Al2LuLaO6 (space group P-3m1), (11-20)-plane biaxial strain: +2.25%, cell clamped out of plane by MACE-MPA-0 (machine-learned potential) → energy difference ΔE with respect to the unstrained lattice 13.23 meV/atom, mean in-plane stress (negative in compression) 7.132 GPa
SnTiBa2O6 (space group P4mm), (001) in-plane biaxial strain of +1% by rigid-ion Morse (force field) (remark: doubtful) → energy difference ΔE with respect to the unstrained lattice 2.117 meV/atom, mean in-plane stress (negative in compression) 2.486 GPa
MoNbCN (space group C2), (001)-plane biaxial strain: -3%, cell clamped out of plane by SevenNet-0 (machine-learned potential) → energy difference ΔE with respect to the unstrained lattice 45.00 meV/atom, mean in-plane stress (negative in compression) -23.65 GPa
ordered Sn0.8Ge0.2S0.6Te0.4 (space group R3m), (0001) in-plane biaxial strain of -1% by PET-OMAD-S (machine-learned potential) → energy difference ΔE with respect to the unstrained lattice 0.860 meV/atom, mean in-plane stress (negative in compression) -0.559 GPa
Ga3AsSb2 (space group Imm2), +1% uniaxial strain along [010] by BLYP → energy difference ΔE with respect to the unstrained lattice 0.652 meV/atom, axial stress under uniaxial loading (tensile positive) 0.710 GPa
SiO2 (space group P6222), +1% uniaxial strain along [11-20] by PBE → energy difference ΔE with respect to the unstrained lattice 0.567 meV/atom, axial stress under uniaxial loading (tensile positive) 1.295 GPa
ordered Ge0.75Si0.25 (space group P6_3mc), applied [0001]–[1-100] shear of +3% by PBEsol → energy difference ΔE with respect to the unstrained lattice 2.657 meV/atom, shearing stress 1.294 GPa
ordered Sn0.25Ge0.25Si0.5O2 (space group Imm2), [010] axis strained uniaxially by +1% by PET-MAD-S 1.6 (machine-learned potential) → energy difference ΔE with respect to the unstrained lattice 1.237 meV/atom, axial stress under uniaxial loading (tensile positive) 4.218 GPa
SnCdCu2Te2S2 (space group Fmm2), (001) in-plane biaxial strain of +2% by PBEsol → energy difference ΔE with respect to the unstrained lattice 3.858 meV/atom, mean in-plane stress (negative in compression) 1.221 GPa
zinc-blende GaN, +2.25% uniaxial deformation along [111], cell otherwise fixed by GFN1-xTB (tight binding) → energy difference ΔE with respect to the unstrained lattice 3.749 meV/atom, axial stress under uniaxial loading (tensile positive) 4.032 GPa
ordered Cd0.2Hg0.4Zn0.4Te (space group Imm2), [100] axis strained uniaxially by +0.75% by r2SCAN → energy difference ΔE with respect to the unstrained lattice 0.273 meV/atom, axial stress under uniaxial loading (tensile positive) 0.359 GPa
Ge2N2O (space group Cmc2_1), (001) in-plane biaxial strain of +1.6% by PBEsol → energy difference ΔE with respect to the unstrained lattice 3.960 meV/atom, mean in-plane stress (negative in compression) 3.248 GPa
21R-SiC, (0001) in-plane biaxial strain of +1.2% by EDIP (force field) → energy difference ΔE with respect to the unstrained lattice 4.663 meV/atom, mean in-plane stress (negative in compression) 5.917 GPa
CuAu-ordered Ga0.5Al0.5N (space group P-4m2), (001) in-plane biaxial strain of +2% by PBE → energy difference ΔE with respect to the unstrained lattice 6.790 meV/atom, mean in-plane stress (negative in compression) 4.870 GPa
CrMo7N8 (space group Pmm2), (001) in-plane biaxial strain of -1.2% by MACE-MPA-0 (machine-learned potential) → energy difference ΔE with respect to the unstrained lattice 7.085 meV/atom, mean in-plane stress (negative in compression) -9.832 GPa
ordered Cd0.25Zn0.75S0.75Se0.25 (space group P3m1), (0001) in-plane biaxial strain of +3% by vdW-DF → energy difference ΔE with respect to the unstrained lattice 12.92 meV/atom, mean in-plane stress (negative in compression) 2.705 GPa